Computed values

4H-silicon carbide, complex of vanadium substituting for Si and Cl substituting for C, 4H polytype, charge +2, spin 1, on the quasi-cubic site of C and the quasi-cubic site of Si, about C3v symmetry, nucleus: Si with 4 C at 1.84 to 1.91 Å, 3.17 Å from the atom with the most spin, mean of 6 alike
functional: PBEsol on HSE06 geometries
remark: the isotropic part lacks core polarization
²⁹Si a_iso: -5.49 MHz
A_dip(²⁹Si) (A∥ = A_iso + 2A_dip): -0.45 MHz

silicon (Si), Se_Si–Au_Si center, charge 0, spin 1/2, about Cs symmetry, nucleus: Si with 3 Si at 2.32 to 2.36 Å and 1 Au at 2.37 Å, 2.37 Å from the atom with the most spin, mean of 2 alike
functional: DD-PBE0 on HSE06 geometries
remark: sensitive to the k-mesh; the isotropic part lacks core polarization
²⁹Si a_iso: -93.8 MHz
A_dip(²⁹Si) (A∥ = A_iso + 2A_dip): -20.3 MHz